Computed values

1. Ag2B2TeS2Se (space group C2), +3.6% biaxial strain in the (001) plane: PET-OMAD-S (machine-learned potential) energy relative to the unstrained cell 13.20 meV/atom, mean in-plane stress, positive in tension 3.017 GPa
2. K4SiGeP4 (space group I222), -1% uniaxial strain along [001]: r²SCAN energy relative to the unstrained cell 0.388 meV/atom, uniaxial stress, positive in tension -0.450 GPa
3. chalcopyrite AgGaS2 (space group I-42d), +1.5% biaxial strain in the (110) plane: GGA-PBEsol energy relative to the unstrained cell 3.337 meV/atom, mean in-plane stress, positive in tension 1.690 GPa
4. MnCr2 (space group Cmcm), (010)-plane biaxial strain: +1.6%: CHGNet 0.3.0 (machine-learned potential) energy relative to the unstrained cell 2.021 meV/atom, mean in-plane stress, positive in tension 1.831 GPa
5. MgCu2SiSe4 (space group Pmn21), +2.4% uniaxial strain along [010]: GGA-PBEsol energy relative to the unstrained cell 2.463 meV/atom, uniaxial stress, positive in tension 1.538 GPa
6. ordered Sn0.25Si0.75 (space group R-3m), (0001)-plane biaxial strain: -1.5%: GGA-PBEsol energy relative to the unstrained cell 5.231 meV/atom, mean in-plane stress, positive in tension -2.430 GPa
7. A-type yttrium oxide (space group P-3m1), strained +5.4% in shear between [0001] and [11-20]: MACE-MPA-0+D3(BJ) (machine-learned potential) energy relative to the unstrained cell 10.91 meV/atom, shear stress 4.758 GPa
8. alpha-tin (space group Fd-3m), (111)-plane biaxial strain: +2%: GFN1-xTB (tight binding) energy relative to the unstrained cell 8.579 meV/atom, mean in-plane stress, positive in tension 1.834 GPa